Calculated properties

- Ra₂CaMoO₆ in Fm3̄m: HSE06 calculated minimum direct band gap 3.49 eV
- tetragonal cesium azide, (112)-oriented surface: r2SCAN surface energy γ 0.1 J/m^2